Calculated properties

Task: estimate the PBEsol + Landauer transport result for the C11b MoSi2(110)/N/C11b MoSi2(110) junction with 2.8 N atoms/nm² (stack given from the bottom upwards, close-packed rows aligned) (remark: the same calculation in r2SCAN missed its lab check on sharp joins of pure metals; an idealized interface; sensitive to the cell, as the crystal has few channels).
Answer: resistance-area product 2.58 fΩ m², electron reflection coefficient R (mean) 23.8 % and areal Landauer conductance 0.09230 ×10¹⁵ S/m²

Q: What does r2SCAN-D4/SMD//B3LYP-D4 with no outer waters give for the aqueous conversion of [Ti(C3H6NO2)(OH)3(H2O)] (distorted octahedral, singlet, ligand bound by 1 amine N and 1 carboxyl O) to [Ti(C3H6NO2)(OH)3] (trigonal bipyramidal, singlet, ligand bound by 1 amine N and 1 carboxyl O) (balanced by liquid water; ligand, in any protonation state: L-alaninate) (remark: not checked against measurements)?
A: The standard Gibbs energy difference (products − reactants) at 25 °C is 7.3 kJ mol⁻¹.

Q: What does DD-RSH-CAM give for tantalum at an interstitial site (Ta_i) in cubic AlP (remark: a lower state may be missing; this method missed its lab check on levels)?
A: The ZPL (h⁺ capture at q = +1) is 1.44 eV, the E_rel (h⁺ capture at q = +1) is 0.19 eV, the average vibrational quantum for hole capture by a center of charge +1 is 47 meV, the lower limit of the Huang-Rhys parameter for hole capture at q = +1 is 4.0, the classical energy barrier for hole capture by multiphonon emission at charge +1 is 2.11 eV and the emission maximum assuming radiative hole capture by a center of charge +1 is 1.25 eV.

Task: estimate the r2SCAN on r2SCAN+rVV10 geometries result for a C atom (in CH4, which has no bond to the surface; bonded to 4 H) of reacted CH3 (turned into CH4 (with H from the slab, with no bond to the surface)) on Ru(0001) fully covered with fcc-site H (adsorbed at a surface density of 0.99 × 10¹⁴ per cm²) (remark: other products may be lower).
Answer: Bader charge on C in the ground state -0.08 e, Q_Bader of C (final state, incl. core-hole charge) -1.15 e and screening electrons gained by the adsorbate with the core hole (Bader count, which overstates charge transfer) 0.13

Q: What does PBEsol + Boltzmann transport with a constant relaxation time give for Nb7P4 (C2/m) (r2SCAN structure, axes b < c < a) (remark: the same calculation in r2SCAN missed its lab check on Hall coefficients for a constant mean free path)?
A: The ordinary ⟨R_H⟩ (295 K, B → 0, orientation average) is -5.05 ×10⁻¹⁰ m³/C.

Task: estimate the scalar-relativistic PBE0 result for the isolated neutral Ru–Ru diatomic system (lowest state found, referenced to the free atoms) (remark: not checked against measurements).
Answer: interaction energy at a separation of 0.3 Å 11336.3 eV, interaction energy at a separation of 0.35 Å 7790.4 eV, interaction energy at a separation of 0.4 Å 5387.6 eV, interaction energy at a separation of 0.45 Å 3804.0 eV, interaction energy at a separation of 0.5 Å 2778.4 eV and interaction energy at a separation of 0.6 Å 1581.5 eV

Task: estimate the r²SCAN result for an O atom (neighbours Ga at 1.89 Å (which has 4 O), Zn at 2.00 Å (4 O), Zn at 2.12 Å (4 O), Zn at 2.13 Å (4 O); 2.41 Å from the defect) at an O vacancy (charge 0; the missing O was bonded to 1 In and 3 Zn; nearest metals In at 1.5 Å, Zn at 2.0 Å, Zn at 2.1 Å, Zn at 2.2 Å and Ga at 3.9 Å) in non-crystalline InGaZnO4 (remark: such values missed their lab check; a learned potential made the glass).
Answer: ¹⁷O C_Q 1.29 MHz and asymmetry η_Q of the quadrupole coupling tensor 0.83

Task: estimate the r2SCAN+rVV10 on rescaled rev-vdW-DF2 geometries result for subsurface interstitial H under the Si-terminated MnP-type RhSi(011) surface (axes b < a < c, 1.3 H atoms/nm², most stable site 2.15 to 4.3 Å deep) (remark: the same calculation in rev-vdW-DF2 missed its lab check on pure metals).
Answer: H solution energy relative to half a gas-phase H2 molecule (negative if exothermic) 0.63 eV and energy referenced to hydrogen adsorbed on the surface 0.96 eV

Q: What does r²SCAN give for the boron–carbon complex (B_Si–C_Si) in beta-Si3N4 (P6_3/m) (charge +1, Cs symmetry, atom: the defect's B, with 4 N as neighbours) (remark: further local modes may be missing)?
A: The maximum eigenvalue of the atom's 3×3 on-site Hessian block (all other atoms frozen) is 22.7 eV/Å², the self-force constant along the middle principal axis with the rest of the lattice frozen is 22.3 eV/Å² and the self-force constant along the softest principal axis with the rest of the lattice frozen is 15.9 eV/Å².

Q: What does rev-vdW-DF2 give for the bond-breaking step MoBr4* → MoBr3* + Br* on iodine-precovered molybdenum (110), 5.3 I nm⁻² (simulation cell of 1.12 nm² in the surface plane) (remark: the barrier may be too high, as the path starts above the reactants' lowest state; the layer rearranges into a higher form than its reference, and a lower one may exist; the barrier may be too low, as DFT didn't follow the whole path)?
A: The r(Mo···Br) of the scissile bond in the transition structure is 3.12 Å, the transition-state imaginary-mode wavenumber with immobile slab atoms, sign dropped is 53 cm-1, the net Bader charge of the adsorbate at the transition state is -0.97 e and the zero-point energy correction to the forward activation energy is -0.01 eV.

Task: estimate the ωB97X-D3(BJ) result for the vapor-phase ligand metathesis of PtCl2(CO)2 with Al(CH3)3 giving Pt(CH3)Cl(CO)2 and Al(CH3)2Cl.
Answer: Pt-C bond length in the first product (bond formed by the reaction) 2.07 Å, Mayer bond order (MBO) of the newly formed Pt–C bond in the first product 0.87, q_Pt (Hirshfeld, product 1) 0.30 e, length of the new aluminum–chlorine bond in the second reaction product 2.11 Å, Mayer bond order between the newly bonded Al and Cl atoms in the second product 1.14 and q(Al) (Hirshfeld, second product) 0.58 e

Task: estimate the r²SCAN result for Ti on Ru's site in amorphous Ru80P20 (mean over sites) (remark: this method missed its lab check; a learned potential made the glass; sites were chosen for an easy hop of the host's atom).
Answer: ΔE_a vs Ru self-diffusion, vacancy hop (barrier difference − binding) -0.79 eV